Computed values

A15 GeMo3 / LDA / density of states within about 0.4 eV of the Fermi level: 0.516 states/eV per atom
Cd3Cl4HgTl4 (I-42m, tetragonal) / r2SCAN / density of states within about 0.4 eV of the Fermi level: 0.097 states/eV per atom / highest zone-centre vibration of the computed cell: 111.5 cm⁻¹ / energy of mixing from HgTlCl and CdTlCl in the P4/nmm structure: -2.812 meV/atom
FeLaSi3 (Fmm2, orthorhombic) / rev-vdW-DF2+U / density of states within about 0.4 eV of the Fermi level: 0.481 states/eV per atom
Hf2Ta3VC4 (C2) / r2SCAN+D3(BJ) / density of states within about 0.4 eV of the Fermi level: 0.321 states/eV per atom / energy of mixing from HfV2C2 and HfTa2C2 in the Immm structure: 19.38 meV/atom
Co5NiPt3 (P31m, trigonal) / r2SCAN+rVV10 / density of states within about 0.4 eV of the Fermi level: 0.856 states/eV per atom / spin polarisation near the Fermi level: -65.18 % / largest spin moment on one atom: 2.061 μB / energy of mixing from Ni2Pt and Co2Pt in the P-3m1 structure: -6.816 meV/atom
C6NbSi5 (P3m1, trigonal) / HSE06 / density of states within about 0.4 eV of the Fermi level: 0.146 states/eV per atom
Y6N3S2O (C2/m) / PBEsol / density of states within about 0.4 eV of the Fermi level: 0.267 states/eV per atom / shear modulus (Hill average): 88.42 GPa / Young's modulus (Hill average): 218.3 GPa / Poisson's ratio (Hill average): 0.234 / longitudinal speed of sound in a polycrystal: 6.733 km/s / transverse speed of sound in a polycrystal: 3.966 km/s
Rh4IrPtCu6 (Cm) / SOGGA / density of states within about 0.4 eV of the Fermi level: 1.091 states/eV per atom
C2CuP3 (Cmcm, orthorhombic) / rVV10 / density of states within about 0.4 eV of the Fermi level: 0.311 states/eV per atom
BaCo2As2 (Fmmm) / HSE06 / density of states within about 0.4 eV of the Fermi level: 0.375 states/eV per atom
Lu10NP (P2/m, monoclinic) / r2SCAN / density of states within about 0.4 eV of the Fermi level: 1.008 states/eV per atom / shear modulus (Hill average): 29.45 GPa / Young's modulus (Hill average): 74.83 GPa / Poisson's ratio (Hill average): 0.271 / longitudinal speed of sound in a polycrystal: 3.121 km/s / transverse speed of sound in a polycrystal: 1.751 km/s
ZrTa2PdZn2 (I4mm) / vdW-DF2 / density of states within about 0.4 eV of the Fermi level: 0.964 states/eV per atom
Sr3MgO (Pm-3m) / HSE06 / density of states within about 0.4 eV of the Fermi level: 0.534 states/eV per atom / highest zone-centre vibration of the computed cell: 197.1 cm⁻¹
GeSe (P-1, triclinic) / HSEsol / density of states within about 0.4 eV of the Fermi level: 0.072 states/eV per atom
Cu3Hg2Ir (R-3m, rhombohedral) / r2SCAN+rVV10 / density of states within about 0.4 eV of the Fermi level: 0.391 states/eV per atom
MoTa3 (P4/mmm, tetragonal) / HSEsol / density of states within about 0.4 eV of the Fermi level: 0.909 states/eV per atom
HfZrV10 (C2/m) / PBEsol / density of states within about 0.4 eV of the Fermi level: 1.614 states/eV per atom
Al4Ir5Mo2Ru (I4/mmm, tetragonal), +1.6% strain applied along the [100] axis / BEEF-vdW / density of states within about 0.4 eV of the Fermi level: 0.327 states/eV per atom
B2LaNi (Amm2, orthorhombic) / PBEsol / density of states within about 0.4 eV of the Fermi level: 0.587 states/eV per atom / shear modulus (Hill average): 48.79 GPa / Young's modulus (Hill average): 129.2 GPa / highest zone-centre vibration of the computed cell: 999.0 cm⁻¹ / Poisson's ratio (Hill average): 0.324 / longitudinal speed of sound in a polycrystal: 5.554 km/s
Ca5Ag (P4/mmm) / BLYP / density of states within about 0.4 eV of the Fermi level: 1.122 states/eV per atom
AuNb4 (I4/m, tetragonal) / PBEsol / density of states within about 0.4 eV of the Fermi level: 0.985 states/eV per atom / highest zone-centre vibration of the computed cell: 229.4 cm⁻¹
GaIn2P3Y6 (C2/m, monoclinic), +1% (010) biaxial strain / r2SCAN / density of states within about 0.4 eV of the Fermi level: 0.441 states/eV per atom / energy relative to the unstrained cell: 1.995 meV/atom / mean in-plane stress, positive in tension: 1.236 GPa
NbRu2In (I4/mmm) / LDA / density of states within about 0.4 eV of the Fermi level: 0.268 states/eV per atom
CN5Ta6 (P-6m2, hexagonal) / SOGGA / density of states within about 0.4 eV of the Fermi level: 0.269 states/eV per atom
Ti4SnGeAs2Te4 (I-42m), at 4.5 GPa / rVV10 / density of states within about 0.4 eV of the Fermi level: 0.583 states/eV per atom
ZrMoTiTe6 (R3) / HSE12s / density of states within about 0.4 eV of the Fermi level: 0.249 states/eV per atom / spin polarisation near the Fermi level: 39.49 % / largest spin moment on one atom: 2.274 μB
Al8CoNi2Pt (C2/m, monoclinic) / WC / density of states within about 0.4 eV of the Fermi level: 0.353 states/eV per atom
Y4Co4InGa (C2/m) / LDA / density of states within about 0.4 eV of the Fermi level: 1.043 states/eV per atom / spin polarisation near the Fermi level: -2.36 % / largest spin moment on one atom: 0.085 μB
half-Heusler PtSbYb / HSE06 / density of states within about 0.4 eV of the Fermi level: 1.528 states/eV per atom
PtS3SnTe (Cm, monoclinic) / LDA / density of states within about 0.4 eV of the Fermi level: 0.207 states/eV per atom
Ga2Hf3Mo (P2/m, monoclinic) / PBEsol / density of states within about 0.4 eV of the Fermi level: 0.410 states/eV per atom / highest zone-centre vibration of the computed cell: 234.1 cm⁻¹
ZrNbN2 (P4/mmm) / PBEsol / density of states within about 0.4 eV of the Fermi level: 0.434 states/eV per atom